Calculated properties

non-crystalline SiO2 with 4.1 surface OH groups per square nanometer, Ge2H6 adsorbed, 1.45 nm² supercell by r²SCAN+rVV10 (remark: one patch of a glass that a learned potential made; the slab has a lower form) -> smallest adsorbate–substrate H–H separation 1.80 Å, sum of the Bader net atomic charges over the adsorbed molecule 0.05 e
bare Mo(110), H2 adsorbed on a full inhibitor layer of benzenethiol (bound by PhSH → C6H5* + S* + ½ H2; 2.0 per nm²), 1.54 nm² cell by r²SCAN+rVV10 -> smallest adsorbate–substrate H–H separation 2.39 Å, sum of the Bader net atomic charges over the adsorbed molecule -0.01 e
TiN(111) fully covered by NH groups sitting where the next N atoms would be, H2 adsorbed, 0.93 nm² supercell by r²SCAN+rVV10 -> smallest adsorbate–substrate H–H separation 2.31 Å, sum of the Bader net atomic charges over the adsorbed molecule 0.00 e
amorphous Si3N4 surface with 4.3 NH2 nm⁻² and 4.3 NH nm⁻², bis(tert-butylimido)bis(dimethylamido)molybdenum adsorbed on a full inhibitor layer of butanal (bound by butanal → C4H8O*; 0.9 per nm²), 1.16 nm² supercell by r²SCAN+rVV10 (remark: crowded by its periodic images; one patch of a glass that a learned potential made; the slab has a lower form) -> smallest adsorbate–substrate H–H separation 2.05 Å, vertical position of the precursor's Mo atom relative to the topmost non-hydrogen atom of the unperturbed layer, positive above -0.9 Å, sum of the Bader net atomic charges over the adsorbed molecule 0.00 e